1. Cu3Tl2Ga8Pb2 in I4/mmm, no spin: r²SCAN E_f -0.03 eV/atom
2. triclinic BeCO3·H2O in #1: r²SCAN r2SCAN high-frequency relative permittivity 2.42
3. monoclinic SrBi2O4 in #12: r2SCAN+rVV10 volume per atom 17.8 Å3/atom
4. hexagonal Ti2SbN in #194: r²SCAN crystal density 6.63 g/cm³, E_hull (compound itself excluded from the hull) 103 meV per atom, cohesion energy 5.33 eV/atom, electronic DOS g(E_F) 0.46 per eV per atom
5. monoclinic CsWO3F in #8: DD-r2SCANH with spin-orbit coupling theoretical band-gap energy 4.31 eV
6. NaLaGeSe4 in Ama2: r2SCAN+rVV10 E_f -1.31 eV/atom
7. trigonal BaGeSi in #156: GGA-PBEsol ω_log 17.1 meV, λ⟨ω²⟩ 137 meV²
8. tetragonal DyMg4CuAg4 in #99: PBEsol, quasi-harmonic to first order orientationally averaged linear TEC α at T = 300 K (GGA-PBEsol) 20.5 ppm/°C, mode-averaged Grüneisen parameter at 300 K calculated with the PBEsol functional 1.94, PBEsol thermal pressure coefficient at 300 K 4.26 MPa/K